Simulation summary

When the reaction Ir(C2H4)2(acac)(g) + 7 O3(g) → Ir(s) + 9 CO(g) + 15/2 H2(g) + 7 O2(g) (acac: acetylacetonate) is calculated with optB88-vdW//rev-vdW-DF2 (remark: this method missed its lab check, putting depositions too far uphill), the reaction energy without zero-point or thermal corrections is -12.80 eV, the Gibbs free energy of reaction at 200 °C and 1 bar partial pressure of each gas is -25.17 eV, the Gibbs free energy of reaction at 300 °C and 1 bar partial pressure of each gas is -27.37 eV and the Gibbs free energy of reaction at 400 °C and 1 bar partial pressure of each gas is -29.56 eV. When the reaction Ti(CH3)2Cp2(g) + 12 H2(g) + 2 SiH4(g) → TiSi2(s) + 12 CH4(g) is calculated with RPBE//rev-vdW-DF2 (remark: this method missed its lab check, putting depositions too far uphill), the reaction energy without zero-point or thermal corrections is -14.89 eV, the Gibbs free energy of reaction at 200 °C and 1 bar partial pressure of each gas is -11.30 eV, the Gibbs free energy of reaction at 300 °C and 1 bar partial pressure of each gas is -11.02 eV and the Gibbs free energy of reaction at 400 °C and 1 bar partial pressure of each gas is -10.70 eV. We ran rev-vdW-DF2 on the reaction Ni(Me-amd)2(g) + 2 HCHO(g) → Ni(s) + 2 C2H2(g) + 4 HCN(g) + 2 CO(g) + 7 H2(g) (Me-amd: N,N'-dimethylacetamidinate) (remark: this method missed its lab check, putting depositions too far uphill) and found that its reaction energy without zero-point or thermal corrections is 12.24 eV, its Gibbs free energy of reaction at 200 °C and 1 bar partial pressure of each gas is 2.44 eV, its Gibbs free energy of reaction at 300 °C and 1 bar partial pressure of each gas is 0.79 eV and its Gibbs free energy of reaction at 400 °C and 1 bar partial pressure of each gas is -0.88 eV. We ran RPBE//rev-vdW-DF2 on tungsten growth via WCl5(gas) + 5/3 (CH3)2NNH2(gas) → W(solid) + 5/3 CH3NCH2(gas) + 5/6 N2(gas) + 5 HCl(gas) (remark: this method missed its lab check, putting depositions too far uphill) and found that its reaction energy without zero-point or thermal corrections is 0.89 eV, its Gibbs free energy of reaction at 200 °C and 1 bar partial pressure of each gas is -3.01 eV, its Gibbs free energy of reaction at 300 °C and 1 bar partial pressure of each gas is -3.68 eV and its Gibbs free energy of reaction at 400 °C and 1 bar partial pressure of each gas is -4.36 eV.